Calculated properties

* Na₄PdPtAs₄ in C2/m: PET-OMat-S (machine-learned potential) vt (polycrystal) 1.567 km s⁻¹, θD from elastic constants 183.6 K
* ScInGa4Al6N12 in P1: MACE-MPA-0 (machine-learned potential) vt (polycrystal) 4.514 km s⁻¹, θD from elastic constants 658.7 K
* Na₃I₂Cl in C2/c: SevenNet-0 (machine-learned potential) vt (polycrystal) 1.617 km s⁻¹, θD from elastic constants 171.2 K
* Ga₄PAs₂Sb in Pmm2: PBEsol vt (polycrystal) 2.837 km s⁻¹, θD from elastic constants 328.0 K
* AlIn₃Sb₃N in R3m: MACE-MPA-0 (machine-learned potential) vt (polycrystal) 1.700 km s⁻¹, θD from elastic constants 187.6 K
* Y4Hf3ZrO14 in R-3m: SevenNet-l3i5 (machine-learned potential) vt (polycrystal) 3.636 km s⁻¹, θD from elastic constants 508.3 K
* Cu₂ZnSnSe₂S₂ in P1: PET-OMAD-S+D3(BJ) (machine-learned potential) vt (polycrystal) 2.142 km s⁻¹, θD from elastic constants 263.1 K
* ordered AlP₀.₂₅As₀.₇₅ in Pmm2: GFN1-xTB (tight binding) vt (polycrystal) 2.950 km s⁻¹, θD from elastic constants 352.9 K
* Mg₂Zn₃CdO₆ in Cm: SevenNet-0 (machine-learned potential) vt (polycrystal) 2.770 km s⁻¹, θD from elastic constants 394.2 K
* Zr₂GeSi₃O₁₂ in P2: PBEsol vt (polycrystal) 2.813 km s⁻¹, θD from elastic constants 376.8 K
* HfZr₃Pt₄Ge₄ in P-43m: PET-OMat-S (machine-learned potential) vt (polycrystal) 2.308 km s⁻¹, θD from elastic constants 284.4 K
* Si₄GeC₃ in P-43m: PBE vt (polycrystal) 5.525 km s⁻¹, θD from elastic constants 776.4 K
* ordered AlP₀.₇₅As₀.₂₅ in Amm2: MACE-MPA-0 (machine-learned potential) vt (polycrystal) 3.969 km s⁻¹, θD from elastic constants 476.7 K
* K₃AuSi₃Ge in Pmn2₁: PET-MAD-S 1.6 (machine-learned potential) vt (polycrystal) 1.767 km s⁻¹, θD from elastic constants 190.7 K
* Y₄Ni₃PtSb₄ in P-43m: PBE vt (polycrystal) 2.632 km s⁻¹, θD from elastic constants 310.0 K
* SnW₃O₈ in Immm: PBEsol vt (polycrystal) 3.098 km s⁻¹, θD from elastic constants 458.5 K
* CdAlGaTe4 in I-4: PBEsol vt (polycrystal) 1.789 km s⁻¹, θD from elastic constants 187.4 K
* MgZn₅O₆ in P31m: PBE vt (polycrystal) 2.885 km s⁻¹, θD from elastic constants 417.8 K
* LaLuSc₂Al₄O₁₂ in C2/m: MACE-MPA-0 (machine-learned potential) vt (polycrystal) 4.008 km s⁻¹, θD from elastic constants 590.6 K
* TiGe₂O₆ in C2: PBEsol vt (polycrystal) 2.046 km s⁻¹, θD from elastic constants 278.8 K
* Y3ScPt4Bi4 in P-43m: r²SCAN vt (polycrystal) 2.072 km s⁻¹, θD from elastic constants 237.1 K
* ordered Ta₀.₅Nb₀.₅W₆ in Cmmm: PET-OMAD-S (machine-learned potential) vt (polycrystal) 2.402 km s⁻¹, θD from elastic constants 318.5 K
* Cd₂Zn₂SSe₃ in Pm: PBEsol vt (polycrystal) 1.970 km s⁻¹, θD from elastic constants 227.3 K
* Fe₂AlGaF₁₀ in C2/m: SevenNet-0 (machine-learned potential) vt (polycrystal) 3.136 km s⁻¹, θD from elastic constants 446.9 K